Calculated properties

## iron at the coincidence-lattice interface of copper (111) with the titanium-terminated (111) face of TiN, minimum-energy site, areal solute density 1/0.66 nm⁻², commensurate 4:3 surface cells, θ = 30°, ε(TiN) = -2.4%, -2.4%
r2SCAN results
remark: an idealized interface, with no sites tried inside the TiN
d$_{min}$(Fe-Ti) at the Fe solute: 2.44 Å
d$_{min}$(Fe-Cu) at the Fe solute: 2.44 Å
Fe solute charge from Bader analysis: 0.06 e
atomic magnetic moment of the Fe solute, Hirshfeld partitioning: 2.78 μB
Voronoi polyhedral volume of the Fe solute atom: 12.5 Å^3